Simulation summary

crystal	system	theory	distance between the Au-Au neighbours that the load stretches most (at the highest stress) [Å]	radius of the largest void, to the nearest nucleus (at the highest stress) [Å]	largest lateral slip between neighbouring atoms (at the highest stress) [Å]
the Σ7 (321)[-111] symmetric tilt grain boundary in fcc Au	pulled along its normal at 0 K with the lateral lattice held, 44-site bicrystal 5.1 Å across at its narrowest with boundaries 12 Å apart, 450 eV cutoff, strain counted from the clean bicrystal's length	r²SCAN	4.21	2.5	0.5